First-principles data

Formula; Case; Method; Calculated bandgap [eV]; experiment
anatase (TiO2); (110) slab, slab thickness = 6.7 Å; hybrid DFT (HSE06); 3.77; bulk TiO2 (anatase, I41/amd): band gap 3.2 eV (bulk value)